evGW0@r²SCAN predicts that CuKLi<sub>4</sub>O<sub>2</sub>Se [P4/mmm, No. 123] has a theoretical energy gap of 4.07 eV.
GGA-PBEsol gives PtTe<sub>5</sub> [P2/m, No. 10] a theoretical energy gap of 0.00 eV.
r²SCAN50 predicts that RuSeTe [Pmn2<sub>1</sub>, No. 31] has a theoretical energy gap of 3.64 eV.
LDA gives SiYZn<sub>2</sub> [Amm2, No. 38] (at the lattice parameters of YZn<sub>2</sub>Ga) a theoretical energy gap of 0.00 eV.
M06 predicts that HP3-silicon disulfide (ε<sub>biax</sub> = +0.8% in the (110) plane) has a theoretical energy gap of 5.04 eV.
SCAN+rVV10 gives AuCuY<sub>2</sub> [Fm-3m, No. 225] a theoretical energy gap of 0.00 eV.
In experiments on Al0.5In0.5N (alloy, wurtzite, P63mc), the optical gap is 2.56 eV (film, sputtered on sapphire, degenerate n-type 10^20-10^21 cm-3, Burstein-Moss shifted). SOGGA11 gives AlInN<sub>2</sub> [P-4m2, No. 115] (uniaxially strained by +3% along [100]) a theoretical energy gap of 1.20 eV.
WC gives GaHf<sub>4</sub>N<sub>2</sub>Zn [P-6m2, No. 187] a theoretical energy gap of 0.00 eV.
WC predicts that AuLi [P213] has a theoretical energy gap of 0.00 eV.
HSE predicts that Li<sub>2</sub>Nb<sub>2</sub>SSe<sub>3</sub> [P3m1, No. 156] (+3% strain along the [11-20] axis, no transverse cell relaxation) has a theoretical energy gap of 0.99 eV.
MS1 predicts that GaMg<sub>3</sub> [Pm-3m, No. 221] has a theoretical energy gap of 0.00 eV.
HSE12s gives Li2MgCd [Fm-3m] a theoretical energy gap of 0.00 eV.